{"formula": "Ag3Ni3Sn2", "sg": "Pm", "xc": "PBEsol", "mean distance between the nickel site and the 12 closest atoms [Å]": 2.806}